Computed values

[PBEsol on r2SCAN geometries] VN (P6̄m2, hexagonal), Pt solute, element-rich limits at μi = μi(pure element) or where a vacancy formation energy reaches zero, other compounds neglected (remark: the same calculation in r2SCAN missed its lab check; this route is in doubt): equilibrium activation energy Q for diffusion via V vacancies in the V-rich limit, measured from its lowest-energy site = 7.03 eV, equilibrium Ea for V-vacancy-assisted diffusion from the ground-state site, N-rich = 4.28 eV
[optB86b-vdW on r2SCAN geometries] V2N (P-31m), dissolved Pd, rich limits set by the pure elements or spontaneous vacancies, ignoring other compounds (remark: the same calculation in r2SCAN missed its lab check): equilibrium activation energy Q for diffusion via V vacancies in the V-rich limit, measured from its lowest-energy site = 5.10 eV, equilibrium Ea for V-vacancy-assisted diffusion from the ground-state site, N-rich = 3.45 eV